Simulation summary

Calculations on Nb5Zn intermetallic (No. 189) (in the Zr5Zn lattice) with PET-OMAD-S (machine-learned potential) yield a lowest optical phonon at the zone centre (negative if imaginary) of -56.15 cm⁻¹.
Calculations on barium aluminum oxide (BaAl2O4) (No. 40) (+2% equibiaxial strain in (001)) with PBEsol yield a lowest optical phonon at the zone centre (negative if imaginary) of 29.00 cm⁻¹, a mean electronic relative permittivity of 3.081 and a long-wavelength refractive index (mean over directions) of 1.755. Measurements on unstrained BaAl2O4 (P63) find a refractive index of 1.683 (at 589 nm).
With PBEsol, we obtain for platinum rhodium boride (PtRhB2) (No. 119) a lowest optical phonon at the zone centre (negative if imaginary) of 118.0 cm⁻¹.
Calculations on cobalt gallium germanide (Co2GaGe) (No. 225) (+4.5% equibiaxial strain in (001)) with MACE-MPA-0 (machine-learned potential) yield a lowest optical phonon at the zone centre (negative if imaginary) of 106.8 cm⁻¹.
With r2SCAN+D3(BJ), we obtain for 2H-WSe2 (+3.6% [11-20]/[1-100] shear strain) a lowest optical phonon at the zone centre (negative if imaginary) of 21.79 cm⁻¹.
Calculations on MoRh intermetallic (No. 10) with r2SCAN yield a lowest optical phonon at the zone centre (negative if imaginary) of 114.3 cm⁻¹.
Calculations on HgAl4As4Se (R3m) (on the lattice of HgGa4As4Se) with PBEsol yield a lowest optical phonon at the zone centre (negative if imaginary) of 24.00 cm⁻¹.
With r2SCAN, we obtain for magnesium vanadium oxide (MgVO3) (No. 63) a lowest optical phonon at the zone centre (negative if imaginary) of 92.32 cm⁻¹.
With rVV10, we obtain for vanadium sulfide (VS2) (No. 160) (under uniaxial strain of -1.2% in the [1-100] direction) a lowest optical phonon at the zone centre (negative if imaginary) of 197.9 cm⁻¹.
With HSE06, we obtain for RuAgCu2 intermetallic (No. 25) a lowest optical phonon at the zone centre (negative if imaginary) of 57.73 cm⁻¹.
With PBEsol, we obtain for Ba3S2Te (P-3m1) a lowest optical phonon at the zone centre (negative if imaginary) of 59.69 cm⁻¹, a mean electronic relative permittivity of 5.569, a mean lattice thermal conductivity at 300 K of 2.692 W/(m K), a lattice thermal conductivity across the c axis at 300 K of 2.557 W/(m K), a lattice thermal conductivity along the c axis at 300 K of 2.961 W/(m K) and a mean lattice thermal conductivity at 300 K with a single isotope of each element of 2.708 W/(m K).
Calculations on calcium tin oxide (Ca2SnO4) (No. 55) (pressure: 6 GPa) with PBEsol yield a lowest optical phonon at the zone centre (negative if imaginary) of 107.7 cm⁻¹, a mean electronic relative permittivity of 4.003 and a long-wavelength refractive index (mean over directions) of 2.001.
Calculations on Mg2La3Sn intermetallic (No. 65) with PET-OMat-S (machine-learned potential) yield a lowest optical phonon at the zone centre (negative if imaginary) of 33.26 cm⁻¹.
With HSEsol, we obtain for rock-salt ZrC (No. 225) (under uniaxial strain of +1% in the [111] direction) a lowest optical phonon at the zone centre (negative if imaginary) of 412.1 cm⁻¹.
With SevenNet-l3i5 (machine-learned potential), we obtain for ordered CdSnAs0.5Sb1.5 (No. 5) (under uniaxial strain of +3% in the [100] direction) a lowest optical phonon at the zone centre (negative if imaginary) of 29.79 cm⁻¹.
With r2SCAN, we obtain for NiAs-type NbS (-1.5% equibiaxial strain in (10-10)) a lowest optical phonon at the zone centre (negative if imaginary) of 148.9 cm⁻¹.
Calculations on Ba2ZrSnO6 (Fm-3m) with PBEsol yield a lowest optical phonon at the zone centre (negative if imaginary) of 58.29 cm⁻¹.
With r2SCAN, we obtain for ordered SrZr0.5Ti0.5O3 (No. 12) (+1.6% biaxial (001) strain at constant perpendicular cell length) a lowest optical phonon at the zone centre (negative if imaginary) of 39.33 cm⁻¹, a mean electronic relative permittivity of 4.857 and a long-wavelength refractive index (mean over directions) of 2.204.
Calculations on nickel silver tin antimonide (Ni2Ag2SnSb) (No. 99) with MACE-MPA-0 (machine-learned potential) yield a lowest optical phonon at the zone centre (negative if imaginary) of 57.35 cm⁻¹.
With r2SCAN, we obtain for NiCu4 intermetallic (No. 87) (-1.2% equibiaxial strain in (001)) a lowest optical phonon at the zone centre (negative if imaginary) of 171.7 cm⁻¹.
With PBEsol, we obtain for Y2CF2 (No. 164) a lowest optical phonon at the zone centre (negative if imaginary) of 139.7 cm⁻¹.
Calculations on SrSiO3 (No. 221) (pressure: 10 GPa) with BLYP yield a lowest optical phonon at the zone centre (negative if imaginary) of 251.7 cm⁻¹, a mean electronic relative permittivity of 3.845, a long-wavelength refractive index (mean over directions) of 1.961 and a birefringence (extraordinary less ordinary index) of 0.000. Measurements on SrSiO3 (monoclinic) at ambient pressure find a refractive index of 1.599 (at 589 nm, smaller of two listed indices).
With LDA, we obtain for titanium gold nitride (Ti3AuN) (No. 221) a lowest optical phonon at the zone centre (negative if imaginary) of 137.4 cm⁻¹.
With PBEsol, we obtain for ordered CdGeAs0.5P1.5 (No. 5) (under uniaxial strain of -1% in the [100] direction) a lowest optical phonon at the zone centre (negative if imaginary) of 53.04 cm⁻¹.